DFT results

compound & symmetry & system & functional & remark & result \\
\hline
Ti2Si3C5 & R3m & +1.5% biaxial strain in the (0001) plane & MACE-MPA-0 (machine-learned potential) & - & energy relative to the unstrained structure 6.397 meV per atom; average of the two in-plane principal stresses (tension taken as positive) 5.693 GPa \\
monoclinic ordered ZnSe$_{0.5}$Te$_{0.5}$ & No. 6 & -2.25% biaxial strain parallel to (001) & Stillinger-Weber (force field) & - & energy relative to the unstrained structure 11.98 meV per atom; average of the two in-plane principal stresses (tension taken as positive) -3.447 GPa \\
monoclinic ordered In$_{0.75}$Ga$_{0.25}$N & No. 8 & +1.2% biaxial strain parallel to (100) & GFN1-xTB (tight binding) & - & energy relative to the unstrained structure 2.134 meV per atom; average of the two in-plane principal stresses (tension taken as positive) 1.733 GPa \\
HfZr3O8 & I-42m & +2% uniaxial strain along [110], other dimensions held & PBEsol & - & energy relative to the unstrained structure 4.759 meV per atom; σ (uniaxial, tension positive) 7.094 GPa \\
WC-type WN & - & (0001) biaxial strain, ε$_{∥}$ = +2%, ε$_{⊥}$ = 0 & PET-MAD-S 1.6 (machine-learned potential) & - & energy relative to the unstrained structure 17.75 meV per atom; average of the two in-plane principal stresses (tension taken as positive) 13.24 GPa \\
α-quartz SiO$_{2}$ & - & +0.8% biaxial strain parallel to (0001) & SCAN & doubtful: it includes the strain energy of another functional's geometry & energy relative to the unstrained structure -1.201 meV per atom \\
monoclinic ordered Hf$_{0.25}$Ti$_{0.75}$O$_{2}$ & No. 8 & +1% biaxial strain parallel to (100) & PET-OMAD-S (machine-learned potential) & doubtful & energy relative to the unstrained structure 1.669 meV per atom; average of the two in-plane principal stresses (tension taken as positive) 2.156 GPa \\
rhombohedral RbLaAsCl & No. 160 & -0.5% biaxial strain parallel to (0001) & PBE+D3(BJ) & - & energy relative to the unstrained structure 0.315 meV per atom; average of the two in-plane principal stresses (tension taken as positive) -0.305 GPa \\
rhombohedral In$_{7}$P$_{5}$As$_{2}$ & No. 160 & +1% biaxial strain parallel to (0001) & PBE & - & energy relative to the unstrained structure 1.971 meV per atom; average of the two in-plane principal stresses (tension taken as positive) 1.156 GPa \\
trigonal In$_{3}$GaN$_{3}$As & No. 156 & shear strain of +4.5% between the [0001] and [11$\bar{2}$0] directions & r²SCAN & - & energy relative to the unstrained structure 3.649 meV per atom; shear stress component 1.527 GPa \\
B1 LaP & - & +2.4% biaxial strain parallel to (001) & PET-OMat-S (machine-learned potential) & - & energy relative to the unstrained structure 15.63 meV per atom; average of the two in-plane principal stresses (tension taken as positive) 3.587 GPa \\
trigonal CuAlTe$_{2}$ & No. 156 & (0001) biaxial strain, ε$_{∥}$ = -3%, ε$_{⊥}$ = 0 & AM05 & - & energy relative to the unstrained structure 20.59 meV per atom; average of the two in-plane principal stresses (tension taken as positive) -4.273 GPa \\
LiZr2NiIn & Cmmm & +1% biaxial strain in the (001) plane & MACE-MPA-0 (machine-learned potential) & - & energy relative to the unstrained structure 0.765 meV per atom; average of the two in-plane principal stresses (tension taken as positive) 0.682 GPa \\
tetragonal AlBN$_{2}$ & No. 115 & +1% biaxial strain parallel to (100) & r²SCAN & - & energy relative to the unstrained structure 3.301 meV per atom; average of the two in-plane principal stresses (tension taken as positive) 6.662 GPa \\
ScNbC2 & R-3m & -0.5% biaxial strain in the (0001) plane & vdW-DF-C09 & doubtful: it includes the strain energy of another functional's geometry & energy relative to the unstrained structure -1.470 meV per atom \\
monoclinic ZrO$_{2}$ & No. 14 & +1.5% biaxial strain parallel to (001) & PBEsol & - & energy relative to the unstrained structure 6.218 meV per atom; average of the two in-plane principal stresses (tension taken as positive) 5.713 GPa \\